Formula & Space group & Case & Theory & Result \\
\hline
HfZr$_{2}$TiN$_{2}$ & No. 6 & - & GGA-PBEsol & softest optical mode frequency at q = 0 (negative if unstable) 53.20 cm^-1; λ$_{e}$-ph 0.366; electron mean free path λ (300 K) 5.601 nm \\
GdScO$_{2}$ & No. 166 & constrained to the LuScO$_{2}$ lattice & GGA-PBEsol & softest optical mode frequency at q = 0 (negative if unstable) 124.2 cm^-1 \\
infinite-layer CaCuO$_{2}$ & - & under uniaxial strain of +1% in the [100] direction & HSE & softest optical mode frequency at q = 0 (negative if unstable) 157.8 cm^-1 \\
InAl3As2Sb2 & R3m & +1.5% biaxial strain in the (0001) plane & GGA-PBEsol & softest optical mode frequency at q = 0 (negative if unstable) 39.11 cm^-1 \\